First-principles data

DFT (PBE) run on Mg3ZnO4 (space group Cmmm) finished: calculated largest gap near EF = 3.168 eV, calculated occupied-unoccupied gap = 3.168 eV
PET-OMAD-S (machine-learned potential) run on W3Ge2Si4 (space group #42) (remark: without LO-TO splitting) finished: highest-frequency Γ mode without LO–TO splitting = 397 cm⁻¹
HSE06@PBE run on B2 cesium chloride(110) surface, 5.7 Å thick finished: IP = 6.5 eV [expt.: CsCl (Pm-3m): ionisation energy = 7.71 eV (photoelectric threshold)]
r2SCAN meta-GGA run on rock salt lanthanum monoselenide(110) surface (space group #225), 12.8 Å thick finished: workfunction = 2.2 eV
DFT (PBE) run on ZrSn2GeSi2N8 (space group #6) finished: volume = 14 A^3/atom
rev-vdW-DF2 run on NbWSe4 (space group C2/m), sheet, 1 layer finished: density of states N(E) averaged over approximately EF ± 0.2 eV = 0.603 states/eV per atom
DFT (PBEsol) run on HfZrC(100) surface (space group #31), 5.0 Å thick finished: workfunction = 3.4 eV
MACE-MPA-0 (machine-learned potential) run on Ti2HfCN2 (space group #71) (remark: without LO-TO splitting) finished: highest-frequency Γ mode without LO–TO splitting = 609 cm⁻¹
DFT (PBEsol) run on KF (potassium fluoride) (space group #225), (001) facet, 10.6 Å thick finished: IP = 6.1 eV [expt.: KF (Fm-3m): ionisation energy = 10.44 eV (photoelectric threshold)]
DFT (PBEsol) run on TiGe2O6(001) surface (space group #5), 5.9 Å thick finished: IP = 7.8 eV
PBE+D3(BJ) run on Sb2STe2 (space group #160), neutral V_Te center (3-fold site), 35-atom cell, chemical potentials of the pure elements finished: E_f = 1.6 eV
HSE06@PBE run on H4SnN2F2 (space group #12) finished: calculated largest gap near EF = 4.397 eV, calculated occupied-unoccupied gap = 4.397 eV